UMnBa3S6 (space group R-3c) / r2SCAN+rVV10 / largest spin magnetic moment in an atom-centered sphere: 4.29 μB / stabilization energy of the best altermagnetic state over the best competing magnetic state: -17 meV per magnetic atom
Zr2CoSi2 (space group C2/m) / r2SCAN meta-GGA / largest spin magnetic moment in an atom-centered sphere: 0.92 μB
VCrRbS3 (space group P2_1/m) / r2SCAN meta-GGA / largest spin magnetic moment in an atom-centered sphere: 2.93 μB
Li3Mn2US6 (space group C2/m) / r2SCAN meta-GGA / largest spin magnetic moment in an atom-centered sphere: 4.32 μB
Zr2MnS4 (space group C2/m) / r2SCAN meta-GGA / largest spin magnetic moment in an atom-centered sphere: 4.06 μB
UNiKTe3 (space group Cmcm) / r2SCAN+rVV10 / largest spin magnetic moment in an atom-centered sphere: 2.19 μB / stabilization energy of the best altermagnetic state over the best competing magnetic state: -36 meV per magnetic atom
Ru2InO6 (space group P-3m1) / r2SCAN meta-GGA / largest spin magnetic moment in an atom-centered sphere: 0.64 μB / stabilization energy of the best altermagnetic state over the best competing magnetic state: -22 meV per magnetic atom
Pd9MnSb2 (space group P4/mmm) / r2SCAN meta-GGA / largest spin magnetic moment in an atom-centered sphere: 4.27 μB
MnZr3 (space group Cmcm) / r2SCAN meta-GGA / largest spin magnetic moment in an atom-centered sphere: 3.57 μB
In2Cr2F7 (space group Cmmm) / r2SCAN+U / largest spin magnetic moment in an atom-centered sphere: 3.21 μB
iron(II) diphosphate (space group C2/m) / r2SCAN+U / largest spin magnetic moment in an atom-centered sphere: 3.48 μB
PuAgRbTe2S (space group P2_1/m) / r2SCAN+rVV10 / largest spin magnetic moment in an atom-centered sphere: 4.38 μB
Ga9Fe2La (space group P6/mmm) / r2SCAN meta-GGA / largest spin magnetic moment in an atom-centered sphere: 1.20 μB
Cr2InCaO8 (space group I-4m2) / r2SCAN+U / largest spin magnetic moment in an atom-centered sphere: 0.69 μB
AlMnBa2S5 (space group Cmc2_1) / r2SCAN+rVV10 / largest spin magnetic moment in an atom-centered sphere: 3.67 μB / splitting between spin-up and spin-down bands averaged over the top 1 eV of filled states: 0.006 eV / average spin splitting within 1 eV above the conduction band minimum: 0.001 eV / stabilization energy of the best altermagnetic state over the best competing magnetic state: 0.7 meV per magnetic atom
CoCeGe2 (space group Cmcm) / r2SCAN meta-GGA / largest spin magnetic moment in an atom-centered sphere: 0.84 μB